Simulation summary

Crystal; Functional; Remark; Result
H at an interstitial site in amorphous In-Hf-Zn oxide (In:Hf:Zn = 3:1:2 at. ratio); HISS; "a learned potential made the glass; not checked against measurements; leaves out levels buried in the valence band; some of its traps are shallow in r2SCAN, and may ionise in a larger cell"; site-to-site scatter (1σ) of the occupied KS defect level, charge state -1, hydroxyl and two trapped electrons 0.46 eV
one H atom captured in an O vacancy in a-InGaMgO_x (In:Ga:Mg = 1:1:1); HSE06; "a learned potential made the glass; not checked against measurements; leaves out levels buried in the valence band; some of its traps are shallow in r2SCAN, and may ionise in a larger cell"; standard deviation over sites of the occupied Kohn-Sham defect level, charge -1 0.27 eV
hydrogen interstitial defect in a-In-W-O, In/W = 5/1; DD-PBE0; "a learned potential made the glass; not checked against measurements; leaves out levels buried in the valence band"; site-to-site scatter (1σ) of the occupied KS defect level, charge state -1, hydroxyl and two trapped electrons 0.24 eV
O vacancy in amorphous In2O3 (in cells of 150 atoms); HISS; "a learned potential made the glass; leaves out levels buried in the valence band; some of its traps are shallow in r2SCAN, and may ionise in a larger cell"; standard deviation over sites of the occupied Kohn-Sham defect level, charge 0 0.44 eV
an O vacancy in amorphous In-Si-Zn oxide (In:Si:Zn = 3:1:2); r2SCAN; "a learned potential made the glass; probably too shallow; leaves out levels buried in the valence band; some of its traps are shallow in r2SCAN, and may ionise in a larger cell"; standard deviation over sites of the occupied Kohn-Sham defect level, charge 0 0.28 eV
H interstitial defect in amorphous SnO2; HSE06; "a learned potential made the glass; not checked against measurements; leaves out levels buried in the valence band; some of its traps are shallow in r2SCAN, and may ionise in a larger cell"; site-to-site scatter (1σ) of the occupied KS defect level, charge state -1, hydroxyl and two trapped electrons 0.50 eV